## gaseous SeCl(OiPr), name: chloro(isopropoxo)selenium
binary-encounter-Bethe (BEB) theory on Hartree-Fock orbitals with an ωB97M-V threshold results
remark: not checked against measurements
total electron impact ionisation cross-section at 10 eV: 0.262 Å²
total electron impact ionisation cross-section at 12 eV: 0.694 Å²
total electron impact ionisation cross-section at 15 eV: 1.98 Å²
total electron impact ionisation cross-section at 20 eV: 5.43 Å²
total electron impact ionisation cross-section at 30 eV: 10.5 Å²
total electron impact ionisation cross-section at 50 eV: 14.9 Å²

## electron-impact fragmentation of GaF$_{3}$ gas into the cation GaF$_{2}$⁺ and the atomic anion F⁻
CCSD(T)//ωB97X-D3(BJ) results
remark: not checked against measurements
thermochemical onset at 0 K: 11.14 eV

## CHCC adsorbed on the Ru(10$\bar{1}$5) surface
r²SCAN+rVV10//rev-vdW-DF2 results
remark: the same calculation in rev-vdW-DF2 missed its lab check
E$_{form}$ using CH$_{4}$ gas and H$_{2}$ gas as references: 3.22 eV

## polar Pca2₁ phase of HfO$_{2}$ with 12.5 cat.% Sn, stress-free, one Hf$_{28}$Sn$_{4}$O$_{64}$ SQS, monodomain, 1 = long axis, 3 = polarization direction with fluorite as the nonpolar reference
PBEsol results
remark: not checked against measurements
piezoelectric coefficient e$_{33}$: -1.81 C m⁻²
piezoelectric coefficient e$_{31}$: -2.49 C m⁻²
piezoelectric coefficient e$_{32}$: -1.64 C m⁻²
piezoelectric coefficient e$_{15}$: -0.36 C m⁻²
piezoelectric coefficient e$_{24}$: 0.49 C m⁻²

## polar orthorhombic (Pca21) ZrO$_{2}$ with N on 3.12% of the anion sites and compensating vacancies on 1.56% of the O sites, monodomain (111) film under +2% biaxial epitaxial strain, Zr$_{32}$O$_{61}$N$_{2}$ cell, long axis along 1, polarization (relative to fluorite) along 3
PBEsol results
remark: not checked against measurements
elastic tensor component C$_{44}$: 70 GPa
elastic tensor component C$_{55}$: 63 GPa
elastic tensor component C$_{66}$: 94 GPa

## gas-phase dissociation SnMe3(NC4H8)⁺ → SnMe2(NC4H8) + CH3⁺, ligand: pyrrolidino
ωB97M-V//ωB97X-D3(BJ) results
remark: not checked against measurements
dissociation energy D_0: 5.83 eV

## the Σ25 (430)[001] symmetric tilt grain boundary in bcc Mo
PBEsol + Landauer transport results
remark: the same calculation in r2SCAN missed its lab check
resistance-area product: 0.542 fΩ m²
mean electron reflectance: 39.8 %
areal Landauer conductance: 0.7338 ×10¹⁵ S/m²

## a-Si$_{3}$N$_{4}$ with 4.3 NH$_{2}$/nm² and 4.3 NH/nm², RuO4 adsorbed on a full inhibitor layer of octylphosphonic acid (bound by OctPO3H2 + NH2* → PC8H18O3* + NH3; 4.3 per nm²), less one molecule per cell,, cell footprint 1.16 nm²
HSE06-D3(BJ)//r²SCAN+rVV10 results
remark: not checked against measurements; one patch of a glass that a learned potential made; the reference layer relaxed to a lower form; the slab has a lower form
energy of molecular adsorption, with negative values meaning bound: -0.37 eV

## TiC in Fm$\bar{3}$m, cubic, Ag interstitial
r²SCAN results
remark: not checked against measurements; it pushes an atom of C off its site
heat of solution of Ag from bulk silver: 7.85 eV

## 1-methoxy-2-methyl-2-propanol adsorbed on α-cristobalite SiO2(101) with 4.9 single silanols per nm², not dissociated, surface concentration 0.61E14 cm-2
HSE06-D3//r²SCAN+rVV10 results
remark: the same calculation in r2SCAN+rVV10 missed its lab check
adsorption energy (negative if bound): -1.10 eV

## baddeleyite-type HfO$_{2}$, O self-interstitial, charge state 0, at the O site coordinated by 3 Hf at 2.04–2.14 Å
r²SCAN results
remark: such values missed their lab check
O 1s initial-state CLS (binding-energy scale, perfect-crystal reference) of one atom at a distance of 2.8 Å from the defect centre: 0.02 eV
O 1s initial-state CLS (binding-energy scale, perfect-crystal reference) of one atom at a distance of 2.9 Å from the defect centre: -0.02 eV
O 1s initial-state CLS (binding-energy scale, perfect-crystal reference) of one atom at a distance of 3.1 Å from the defect centre: 0.06 eV
O 1s initial-state CLS (binding-energy scale, perfect-crystal reference) of one atom at a distance of 3.6 Å from the defect centre: -0.10 eV
O 1s initial-state CLS (binding-energy scale, perfect-crystal reference) of one atom at a distance of 4.3 Å from the defect centre: 0.13 eV

## amorphous Ga-Zn-O with Ga:Zn = 2:1, O atom (bonded to 3 Ga; 3.56 Å from the defect) at interstitial H (charge -1; as a hydroxyl; nearest metals Ga at 2.4 Å, Ga at 2.4 Å, Ga at 2.5 Å, Ga at 2.5 Å and Ga at 2.6 Å)
LAK on r²SCAN geometries results
remark: such values missed their lab check; a learned potential made the glass; metals trap two of the electrons, and in HSE06 such forms are almost never as stable as charge +1; the sign means little, as η is near 1
oxygen-17 quadrupolar coupling C_Q: 4.59 MHz

## cubic Y$_{2}$O$_{3}$, Y-site Pt, 24d site, 6-fold O coordination, mean distance 2.28 Å
DD-RSH-CAM results
remark: a further charge may be stable
lowest stable charge state: -3 e

## single As-for-Ir substitution 0.3 Å under the mixed Al–Ir termination of IrAl(110), optimized geometry has As off its nominal site
BEEF-vdW on rescaled rev-vdW-DF2 geometries results
remark: the same calculation in rev-vdW-DF2 missed its lab check on pure metals
energy change on replacing one iridium atom with arsenic drawn from gaseous AsH$_{3}$ less 3/2 H$_{2}$, the removed atom going to solid iridium: 0.27 eV
solute segregation energy (zero at the corresponding site 4.4 Å deep, negative where this site is more stable): -2.63 eV

## bare W(110), C atom (in C6H5CoO; bonded to O and Co, and to 3 W of the surface) of reacted CoCp(CO)2 (split into C6H5CoO (on W) and CO (on W)), coverage 0.88 per nm²
PBEsol ΔSCF on r²SCAN+rVV10 geometries results
remark: not checked against measurements; other products may be lower
C 1s core-level shift (CLS) referenced to gaseous CpCo(CO)₂ (C bonded to O and Co) after addition of the adsorbate-free substrate's work function: -3.35 eV

## amorphous In-Zn oxide (In:Zn = 2:1), O atom (bonded to 3 In and 1 Zn; 2.67 Å from the defect) at interstitial H (charge -1; as H on metal; nearest metals In at 1.8 Å, In at 2.1 Å, In at 2.7 Å, Zn at 3.1 Å and Zn at 3.4 Å)
LAK on r²SCAN geometries results
remark: such values missed their lab check; a learned potential made the glass; usually not the lowest form at this charge
oxygen-17 quadrupolar coupling C_Q: 2.75 MHz

## amorphous In-Zn-O with In:Zn = 1:2, O atom (bonded to 1 In and 3 Zn; 3.42 Å from the defect) at interstitial H (charge -1; as H on metal; nearest metals Zn at 1.6 Å, In at 2.0 Å, Zn at 2.3 Å, Zn at 2.8 Å and In at 3.3 Å)
r²SCAN results
remark: not checked against measurements; a learned potential made the glass; usually not the lowest form at this charge; without the cell's charged background, about 0.2 eV higher per unit of positive charge; with the core hole its sign may differ
O 1s BE shift (initial state only) vs. mean O BE of the defect-free film: 0.13 eV
initial-state O 1s core-level shift (CLS) from the same atom's binding energy in the pristine structure: -0.07 eV

## Al substituting for Mo at the (112)[1-10] symmetric tilt grain boundary in C11b MoSi2, 1.22 solute atoms per nm²
LAK + Landauer transport results
remark: the same calculation in r2SCAN missed its lab check on pure metals' clean boundaries; may not be converged; sensitive to the cell, as the crystal has few channels
change in specific resistance relative to the clean grain boundary: -5.8 fΩ m²
resistance-area product: 10.6 fΩ m²
mean electron reflectance: 55.2 %
areal Landauer conductance: 0.05217 ×10¹⁵ S/m²

## perovskite SrTiO3 with 1 Ba for Sr in 4 formula units, stress-free, space group Pm, pseudocubic axes a ≤ b ≤ c, single domain at 0 K and fixed strain
PBEsol results
remark: the same calculation in r2SCAN+rVV10 missed its lab check; a lower form of the perovskite cell exists; functionals disagree over twofold along one direction; the cell is polar, so this may be a frozen ferroelectric's response; omits the quantum motion that keeps real SrTiO3 non-polar
minimum eigenvalue of the total (electronic + ionic) dielectric tensor: 91.8
intermediate principal static relative permittivity: 178
maximum static dielectric eigenvalue ε$_{max}$: 402

## P42/nmc tetragonal HfO$_{2}$:(Ta,N), Ta on 6.25% of cation sites, N on 3.12% of anion sites, no applied stress, one SQS realization with cell contents Hf$_{30}$Ta$_{2}$O$_{62}$N$_{2}$
r²SCAN+rVV10 results
remark: not checked against measurements; the tetragonal cell is distorted, and is tetragonal only on average
Hill-averaged bulk modulus: 95 GPa
shear modulus G (VRH): 43 GPa

## hydrogen-terminated silicon (100) 2×1 surface with one hydrogen atom on every dimer atom, ordered monolayer of the alkyne C6H10 (Si-H* + R-C≡CH → Si-CH=CHR*, R = butyl), 2-molecule cell, 3.38 molecules/nm²
rev-vdW-DF2 results
tail gauche bond count: 0 per cell
number of adsorbate–surface bonds averaged over the molecules: 1 per molecule
mean bond length between adsorbate C and surface Si: 1.87 Å

## the Σ7 (111) twist grain boundary in rock-salt MgO
r²SCAN results
remark: from thin grains and few k-points, so it can be tenths of an eV off; the two grains' band edges are offset, which narrows the gap
highest occupied state energy referenced to the bulk valence-band maximum: 0.02 eV
E$_{LUL}$ − E$_{CBM}$,bulk: -0.06 eV

## LiGe in I41/a, r2SCAN structure
PBEsol results
ballistic conductance per unit area across the (001) plane: 0.0985 ×10¹⁵ S/m²
ballistic conductance per unit area across the (100) plane: 0.102 ×10¹⁵ S/m²
ballistic conductance per unit area across the (110) plane: 0.103 ×10¹⁵ S/m²
ballistic conductance per unit area across the (101) plane: 0.100 ×10¹⁵ S/m²
ballistic conductance per unit area across the (111) plane: 0.100 ×10¹⁵ S/m²

## Ar + K system (two neutral atoms in free space), lowest state identified, atoms colliding head-on, vs. initial relative kinetic energy
scalar-relativistic MP2 results
remark: not checked against measurements
distance of closest approach at 1 eV: 2.383 Å
distance of closest approach at 3 eV: 2.074 Å
distance of closest approach at 10 eV: 1.724 Å
distance of closest approach at 30 eV: 1.376 Å
distance of closest approach at 100 eV: 0.989 Å
distance of closest approach at 300 eV: 0.724 Å

## reaction InCl$_{2}$Br(g) → InCl$_{2}$(g) + Br(g)
PBE0-D3(BJ)//ωB97X-D3(BJ) results
remark: not checked against measurements
bond cleavage energy at 0 K: 3.13 eV

## reaction ZrCl(OH)$_{2}$(g) → Zr(OH)$_{2}$(g) + Cl(g)
B2GP-PLYP-D3(BJ)//ωB97X-D3(BJ) results
remark: not checked against measurements; a ground state's spin is unsure
bond cleavage energy at 0 K: 5.49 eV

## gas-phase reaction WF6 + cyclo[OSiH2OSiH2OSiH2OSiH2] → W(OSiH2OSiH2OSiH2OSiH2F)F5, second reactant: a molecular model of a siloxane ring of four Si; surface modeled: silica
transition-state theory with Eckart tunneling on ωB97M-V//ωB97X-D3(BJ) results
remark: not checked against measurements; part of the path wasn't followed, so the barrier may be higher
decadic logarithm of the fraction of reactive collisions in the infinite-pressure limit at 100 °C: -16.6
decadic logarithm of the fraction of reactive collisions in the infinite-pressure limit at 200 °C: -14.4
decadic logarithm of the fraction of reactive collisions in the infinite-pressure limit at 300 °C: -12.9
decadic logarithm of the fraction of reactive collisions in the infinite-pressure limit at 400 °C: -11.9

## β-ZrF$_{4}$(100) surface, reaction Zr* + 4 F* + 4 HCl(g) → Zr vacancy + ZrCl4(g) + 4 HF(g) at a top Zr atom (originally bonded to 6 F), simulation cell with a 1.54 nm² cross-section parallel to the surface
rev-vdW-DF2//r²SCAN+rVV10 results
remark: r2SCAN+rVV10 missed its lab check on which materials etch
overall reaction energy, normalized per atom removed: 3.45 eV

## amorphous InGaZnO4 (cooled at 270 K/ps), O atom (bonded to 2 In and 2 Zn at 1.97 to 2.19 Å), defect-free, quenched sample 5
r²SCAN results
remark: such values missed their lab check; a learned potential made the glass
oxygen-17 quadrupolar coupling C_Q: -1.88 MHz
electric field gradient asymmetry parameter: 0.45

## wurtzite GaN in P6$_{3}$mc, hexagonal, vacancy–Sc complex ($\mathrm{V_{Ga}}$–$\mathrm{Sc_{Ga}}$), total magnetic moment 2 μB for q = +1 and 3 μB for q = 0
HISS results
remark: may be a broken-symmetry spin state; the spin is unsure; the pair isn't bound at some charges
configuration coordinate displacement ΔQ for the +1/0 transition: 1.74 amu^½ Å
largest single-atom relaxation between charge states +1 and 0: 0.14 Å

## the reaction COOH* → CO2* + H* on Rh(111)
harmonic transition-state theory on r²SCAN+rVV10//rev-vdW-DF2 results
remark: the same calculation in rev-vdW-DF2 missed its lab check on barriers; the slab's lower magnetic state isn't used
log10 k$_{f}$(200 °C) in s⁻¹: 4.0
log10 k$_{f}$(300 °C) in s⁻¹: 5.6
log10 k$_{f}$(400 °C) in s⁻¹: 6.7
log10 k$_{b}$ (s⁻¹ per site, unit coverages) at 300 °C: 4.1

## clean (111) surface of copper, reaction HfCp(NMe2)3 → C11H22HfN3* + H* (by C-H scission; HfCp(NMe2)3 = (cyclopentadienyl)tris(dimethylamido)hafnium) at a full inhibitor layer of butyl(dimethylamino)dimethylsilane (bound by SiMe2(nBu)(NMe2) → SiC8H20N* + ½ H2; 1.3 per nm²), surface cell area 1.48 nm², p = 10 Pa
transition-state theory on r²SCAN+rVV10 results
remark: not checked against measurements; a product has no bond to the surface, and might desorb; assumes that the H is carried off; with estimated vibrations
log10(net TOF / s⁻¹) at 150 °C, without competing reactions: -5.5
log10(net TOF / s⁻¹) at 250 °C, without competing reactions: -5.0
log10(net TOF / s⁻¹) at 350 °C, without competing reactions: -4.6